We ran r2SCAN+rVV10, against HSE06's band edges on Fe_{i} in rhombohedral Ga7Te10 [R32] and found that its donor level below the CBM is 0.35 eV, its acceptor ionisation energy (EA − EV) is 1.24 eV and its energy separation between the deepest defect level and the nearest band edge is 0.50 eV.